First-principles data

According to LDA, a neutral C interstitial defect (C_i) in tetragonal Co8Ni (I4/mmm) (27 atoms/cell) has a DOS near E_F (about ±0.4 eV) of 1.223 states/eV per atom, a spin polarisation in the vicinity of the Fermi level of -41.10 %, a net magnetic moment of the simulation cell (spin only) of 37.05 Bohr magnetons and a maximum spin magnetic moment on a single atom of 1.653 Bohr magnetons.